Simulation summary

compound; symmetry; case; functional; remark; result
rhombohedral BaTiO3; R3m, No. 160; fluorine at an interstitial site; DFT (r2SCAN); the guest may have taken a host atom's site; distance from the F atom to its nearest neighbour, Ti (charge +2) 2.08 Å
gas-phase reaction SF2 → SF + F; -; -; ωB97M(2)//PBE0-D3(BJ); not checked against measurements; bond dissociation enthalpy at 298 K 371.9 kJ/mol
SiO2(101)-supported Cu_4 (α-cristobalite phase, 2.4 –OSiMe3 and 2.4 –OH per nm² of surface); -; lowest flat-lying form; r²SCAN+rVV10; "may include a change of the surface itself; an atom lies within the surface; the flat form isn't level"; "shortest Cu-Cu distance within the cluster 2.24 Å; shortest distance to a surface H atom 1.91 Å; net Bader charge on the cluster 0.15 e; net Hirshfeld spin moment on the cluster 0.0 μB; adhesion energy against the free cluster frozen in this shape (positive if bound) 1.80 eV"
aqueous half-reaction [CeF(H2O)7]³⁺ + e⁻ ⇌ [CeF(H2O)7]²⁺; -; -; LC-ωPBE-D3(BJ)/SMD//B3LYP-D4 with no outer waters and a literature proton hydration energy; "the same calculation in ωB97M-V/SMD missed its lab check; the method's mean absolute error on like measurements is 0.44 V"; standard reduction potential vs SHE 2.61 V
clean (11-20) surface of AlN; -; "reaction SiH4(g) → SiH3* + H* (dissociative adsorption; SiH3 goes to the N atom and H to the Al atom) at two bonded surface atoms (bare Al and bare N), 1.07 nm² cell"; RPBE//r²SCAN+rVV10; r2SCAN+rVV10 missed its lab check on barriers; "activation barrier (from the adsorbed state) 0.07 eV; transition-state energy (relative to the separated reactants) -0.07 eV; reverse barrier 0.81 eV"
reaction Ni(acac)2(g) + Si2H6(g) → NiSi2(s) + 2 CH3C(O)CHCCH2(g) + 2 H2(g) + 2 H2O(g); -; acac: acetylacetonate; rev-vdW-DF2; this method missed its lab check, putting depositions too far uphill; "electronic reaction energy 1.85 eV; reaction free energy with each gas at 1 bar (200 °C) -1.23 eV; reaction free energy with each gas at 1 bar (300 °C) -1.83 eV; reaction free energy with each gas at 1 bar (400 °C) -2.44 eV"
CH⁻ formation from gaseous C4H2 by electron-induced ion-pair dissociation, leaving CHCC⁺; -; parent molecule: butadiyne; PBE0-D3(BJ)//ωB97X-D3(BJ); not checked against measurements; thermochemical threshold energy at 0 K 16.82 eV
lone antimony atom on a free-standing one-layer GaSe membrane with one missing Se atom in the top face; -; -; rev-vdW-DF2 on r²SCAN+rVV10 geometries; "the same calculation in r2SCAN+rVV10 missed its lab check; may not be converged"; "binding energy (at its deepest site, against the free atom, positive if bound) 2.99 eV; energy relative to the free atom (at the transition state for passing through) 0.26 eV; energy relative to an adatom on the pristine sheet (at its deepest site) -2.74 eV; energy relative to an adatom on the pristine sheet (at the transition state for passing through) 0.51 eV"
dissociative (e,2e) ionization of gas-phase InF2(NH2) to NH2⁺ and neutral InF2; -; -; ωB97M-V//ωB97X-D3(BJ); not checked against measurements; thermochemical threshold energy at 0 K 14.01 eV
gaseous AgCl(NH3); -; -; PBE0-D3(BJ); -; "Ag-Cl distance (centre to ligand) 2.271 Å; Ag-N distance (centre to ligand) 2.158 Å; intrinsic atomic orbital charge on the central Ag 0.50 e; Bader charge on the central Ag 0.45 e"
2×1-reconstructed Ge(001), otherwise H-terminated; -; "reaction GeH4(g) → GeH3* + H* (dissociative adsorption; GeH3 goes to the Ge atom and H to the Sn atom) at the two atoms of one dimer (bare Ge and bare Sn), 2.56 nm² cell"; HSE06-D3(BJ)//r²SCAN+rVV10 with a ωB97M-V cluster correction; not checked against measurements; adsorption energy before reaction (negative if bound) -0.45 eV
Si3N4 (amorphous, 4.3 NH2 + 4.3 NH per nm²); -; "Cl atom (bonded to Si; accepting an H bond from N; Cl-Si 2.21 Å) of intact adsorbed SiHCl3, coverage 0.86 per nm²"; r²SCAN ΔSCF on r²SCAN+rVV10 geometries; "not checked against measurements; one small patch, and a learned potential made the glass; the surface is metastable, as it has a lower form"; "core-level Cl 2p3/2 binding-energy shift (relative to Cl bonded to Si in gaseous SiHCl3) -3.84 eV; initial-state part of the Cl 2p3/2 shift (relative to Cl bonded to Si in gaseous SiHCl3) -2.51 eV; final-state (screening) part of the Cl 2p3/2 shift (relative to Cl bonded to Si in gaseous SiHCl3) -1.33 eV"